Within r2SCAN, AgCuCo$_{4}$ in P4/mmm, No. 123 is found to have a mean atomic volume of 12.1 A^3/atom.

MnCo2Pb in Fm-3m (+1.5% uniaxial strain along [001]) was studied in PBEsol+SOC, where its net magnetic moment μ equals 1.27 μ_B/atom.

Mg3ZnO4 in Cmmm (on the lattice of Mg3MnO4) was studied in HSE06, where its mean nearest-neighbor separation equals 2.123 Å and its avg. NN distance at the Zn site (6 neighbors) equals 2.153 Å.

CdMgSTe in R3m, No. 160 was studied in LDA, where its mean atomic volume equals 27.8 A^3/atom.

Sn$_{2}$CuPd$_{9}$ in P4/mmm, No. 123 (+2% uniaxial strain along [110]) was studied in r2SCAN, where its theoretical VBM–CBM gap equals 0.00 eV.

Within TASK, SnMo$_{2}$S$_{6}$ in P3m1, No. 156 (remark: doubtful: the gap is so narrow that the bands may be inverted) is found to have a hole effective mass m$_{h}$* harmonically averaged over directions of 0.656 m_0.

Within r2SCAN, anti-rutile Ti$_{2}$N (-3% uniaxial strain along [001]) is found to have a theoretical VBM–CBM gap of 0.00 eV.

AlSc$_{2}$YN$_{4}$ in Cm, No. 8 was studied in PBEsol (remark: doubtful), where its static relative permittivity equals 45.8.

KCsI$_{2}$O$_{6}$ in Pm, No. 6 (-0.75% biaxial strain in the (001) plane) was studied in HSE06, where its length of lattice vector a equals 4.545 Å, its cell parameter along the b axis equals 6.440 Å, its unit-cell edge length c equals 6.622 Å, its D$_{calc}$ equals 4.472 g cm⁻³, its mean nearest-neighbor separation equals 2.049 Å and its min. K–1NN distance equals 2.924 Å.

Al$_{4}$Co$_{2}$Fe in I4/mmm, No. 139 was studied in SCAN (remark: doubtful), where its D(E) averaged from about 0.2 eV below to about 0.2 eV above E$_{F}$ equals 0.254 states/eV per atom, its electron spin polarization in an energy window around E$_{F}$ equals -12.01 % and its maximum site-projected spin moment equals 1.178 μB.

Al$_{3}$Au$_{3}$Zr$_{2}$Sc in Amm2, No. 38 (+1% biaxial strain in the (001) plane) was studied in r2SCAN, where its length of lattice vector a equals 4.156 Å, its cell parameter along the b axis equals 11.89 Å, its unit-cell edge length c equals 6.809 Å, its D$_{calc}$ equals 8.876 g cm⁻³, its mean nearest-neighbor separation equals 2.708 Å and its min. Zr–1NN distance equals 2.886 Å.

Within r2SCAN, Ga$_{3}$Al$_{5}$P$_{6}$Sb$_{2}$ in Cm, No. 8 (on the lattice of Al5Ga3As6Sb2) is found to have a mean nearest-neighbor separation of 2.463 Å and an avg. NN distance at the P site (4 neighbors) of 2.467 Å.

Fe$_{2}$ZrGe in Fm$\bar{3}$m, No. 225 was studied in mBJ, where its theoretical VBM–CBM gap equals 0.83 eV.

SiSe$_{2}$ in I$\bar{4}$2d, No. 122 (at 6 GPa) was studied in PBEsol, where its theoretical E$_{g}$ (direct) equals 1.234 eV.

Within PBEsol, HgBeSiSe$_{4}$ in I$\bar{4}$, No. 82 is found to have a theoretical E$_{g}$ (direct) of 1.260 eV.

Within PET-MAD-S 1.6 (machine-learned potential), Mo$_{13}$Nb$_{2}$Ta in P4/mmm, No. 123 is found to have a mean atomic volume of 16.1 A^3/atom.

Within HSE06, SnMgP$_{2}$O$_{8}$ in C2/m, No. 12 (-1% biaxial strain in the (010) plane) is found to have a theoretical VBM–CBM gap of 4.96 eV.

TiAsO$_{4}$F in C2/m, No. 12 was studied in HSE06, where its avg. NN distance at the Ti site (8 neighbors) equals 2.269 Å.

Within rSCAN, Ga$_{3}$AlAsBi$_{3}$ in Pmm2, No. 25 is found to have a D(E) averaged from about 0.2 eV below to about 0.2 eV above E$_{F}$ of 0.032 states/eV per atom.

Within r2SCAN+SOC, VTiSnN$_{4}$ in Cmc2$_{1}$, No. 36 is found to have a D(E) averaged from about 0.4 eV below to about 0.4 eV above E$_{F}$ of 0.298 states/eV per atom.

Within HSE06+D3, SiH$_{8}$ in I$\bar{4}$m2, No. 119 is found to have a theoretical VBM–CBM gap of 8.63 eV.

Zn$_{2}$CaCs$_{2}$S$_{4}$ in C2/m, No. 12 (+2% uniaxial strain along [010]) was studied in SevenNet-l3i5 (machine-learned potential), where its mean atomic volume equals 28.0 A^3/atom.

Within r2SCAN, Ti2NbCu12 in I4/m (at 15 GPa) is found to have a length of lattice vector a of 5.576 Å, a unit-cell edge length c of 11.17 Å, a D$_{calc}$ of 9.097 g cm⁻³, a mean nearest-neighbor separation of 2.453 Å, a min. Cu–1NN distance of 2.434 Å and a longest center-to-vertex distance in the Cu coordination polyhedron of 2.636 Å.

Within r2SCAN, monoclinic Ag$_{2}$CO$_{3}$ (-1.5% uniaxial strain along [100]) is found to have a theoretical E$_{g}$ (direct) of 1.534 eV.

Zr$_{2}$WHfSi$_{4}$ in Pmm2, No. 25 was studied in r2SCAN, where its lowest optical phonon frequency at Γ (imaginary shown as negative) equals 26.61 cm^-1.

Within GW (G₀W₀@HSE06), HgNa$_{2}$GeS$_{4}$ in I$\bar{4}$2m, No. 121 is found to have a theoretical E$_{g}$ (direct) of 3.301 eV.

Within PET-OMat-S (machine-learned potential), CuCrTa$_{2}$ in P4/mmm, No. 123 is found to have a G$_{VRH}$ of 64.46 GPa, a Young's modulus (Voigt–Reuss–Hill average) of 174.5 GPa, a single-crystal elastic constant C11 of 292.6 GPa, a single-crystal elastic constant C12 of 153.3 GPa, a single-crystal elastic constant C13 of 157.2 GPa and a single-crystal elastic constant C33 of 265.3 GPa.

YRh2Si2 in I4/mmm was studied in PET-OMat-S (machine-learned potential), where its E$_{form}$ equals -1.13 eV atom⁻¹.

Cd$_{2}$Hg$_{8}$SeS$_{5}$Te$_{4}$ in Cm, No. 8 was studied in PBEsol, where its mean atomic volume equals 25.9 A^3/atom.

Sr2AlNbO6 in P4/mmm (P4/mmm order with 67% unlike pairs) was studied in HSE06, where its theoretical VBM–CBM gap equals 3.76 eV.

Within r2SCAN+rVV10, V$_{3}$CrP$_{4}$ in Pm, No. 6 (-2% biaxial strain in the (001) plane) (remark: doubtful: the average over energy may be far from the value at the Fermi level itself, and can even change the other way) is found to have a D(E) averaged from about 0.2 eV below to about 0.2 eV above E$_{F}$ of 0.508 states/eV per atom.

TiPt7 in I4/mmm (+1% biaxial strain in the (001) plane) was studied in BEEF-vdW, where its D(E) averaged from about 0.2 eV below to about 0.2 eV above E$_{F}$ equals 0.958 states/eV per atom, its strain energy equals 2.360 meV atom⁻¹ and its mean biaxial stress (tension positive) equals 2.452 GPa.